DFT results

Sc6SeS5 in C2/m by PBEsol -> density of states within about 0.4 eV of the Fermi level 0.504 states/eV per atom, shear modulus (Hill average) 55.25 GPa, Young's modulus (Hill average) 141.0 GPa, Poisson's ratio (Hill average) 0.276, longitudinal speed of sound in a polycrystal 6.661 km/s, transverse speed of sound in a polycrystal 3.704 km/s
TiC in P6_3/mmc by r2SCAN -> density of states within about 0.4 eV of the Fermi level 0.224 states/eV per atom
Ca2Rh3P in R-3m, Ni(Rh) defect, 1 in 12 by r2SCAN+rVV10 -> density of states within about 0.4 eV of the Fermi level 0.450 states/eV per atom
Mg3Sc9O2 in P-3m1 by r2SCAN+rVV10 -> density of states within about 0.4 eV of the Fermi level 0.884 states/eV per atom
TiNb7 in I4/mmm, Ta(Nb) defect (site 2 of 3), 1 in 28 by optPBE-vdW -> density of states within about 0.4 eV of the Fermi level 1.536 states/eV per atom
211 MAX phase Ta2AlC by PBEsol -> density of states within about 0.4 eV of the Fermi level 0.310 states/eV per atom
V3C in Cmcm, Nb(V) defect (15-fold site), 1 in 18 by r2SCAN+SOC -> density of states within about 0.4 eV of the Fermi level 0.518 states/eV per atom
Cu11Ga3 in Pm, In(Ga) defect (site 1 of 2), 1 in 6 by HSE06 -> density of states within about 0.4 eV of the Fermi level 0.240 states/eV per atom
GeSi11C2 in Cm by r2SCAN -> density of states within about 0.4 eV of the Fermi level 0.043 states/eV per atom
ordered Zr2Ge0.5Si0.5 in P4/mcc, neutral H(i) defect, 24-atom cell by HSE12s -> density of states within about 0.4 eV of the Fermi level 0.369 states/eV per atom
Pd6Ag5Sn in P2/m by HISS -> density of states within about 0.4 eV of the Fermi level 0.192 states/eV per atom
Nb6WRh in I4/mmm by PBEsol -> density of states within about 0.4 eV of the Fermi level 0.788 states/eV per atom
Ti3NbRu4 in P4/mmm, neutral B(i) defect, 32-atom cell by r2SCAN -> density of states within about 0.4 eV of the Fermi level 0.366 states/eV per atom
WRuO4 in Cmmm by r2SCAN -> density of states within about 0.4 eV of the Fermi level 0.424 states/eV per atom
Ti3Fe2Al in P4/mmm, neutral Ti(Al) defect, 24-atom cell by r2SCAN -> density of states within about 0.4 eV of the Fermi level 0.727 states/eV per atom, spin polarisation near the Fermi level 10.60 %, net spin moment of the cell 2.688 μB, largest spin moment on one atom 1.295 μB
HfRhCoIn in I-4m2, Pd(Rh) defect, 1 in 8 by r2SCAN -> density of states within about 0.4 eV of the Fermi level 0.319 states/eV per atom, spin polarisation near the Fermi level 1.61 %, net spin moment of the cell 0.179 μB, largest spin moment on one atom 1.560 μB